DFT results

[r²SCAN] LiMn2FeO4 in I-4: ΔE_f = -1.9 eV per atom
[GGA-PBE] Ti3Ce2Si4 in P21/c: ΔE_f = -0.7 eV per atom
[r²SCAN+rVV10] Tl2Ba2O3 in R-3m: ΔE_f = -1.9 eV per atom
[r²SCAN] CuNi4La in P-6m2: ΔE_f = -0.2 eV per atom [measured: CuNi4La (P6/mmm): formation enthalpy -143.1 kJ/mol (298 K)]
[r²SCAN+U] Fe2LaCsO5 in P21/c: ΔE_f = -2.3 eV per atom
[r²SCAN] PtIrCo2Fe4 in P4/mmm: ΔE_f = -0.2 eV per atom
[GGA-PBE] KCs2As in P213: ΔE_f = -0.2 eV per atom
[r²SCAN+D4] C12N8S2 in Pnnm: ΔE_f = 0.4 eV per atom
[r²SCAN+rVV10] NbNaN2 in R-3m: ΔE_f = -1.0 eV per atom
[r²SCAN] YBi2O4Cl in P4/mmm: ΔE_f = -2.2 eV per atom
[r²SCAN+U+rVV10] spinel MnLi2Cl4: ΔE_f = -1.9 eV per atom
[r²SCAN+U] FeRaO3 in R-3m: ΔE_f = -2.1 eV per atom
[HSEsol] Cs2TeO4 in Pnma: ΔE_f = -1.4 eV per atom
[GGA-PBE] SnMn3Zr2 in R-3m: ΔE_f = -0.1 eV per atom
[r²SCAN] double perovskite OsFeCa2O6 in P21/c: ΔE_f = -2.2 eV per atom
[HSE] Mg2NaKF6 in Fm-3m: ΔE_f = -3.4 eV per atom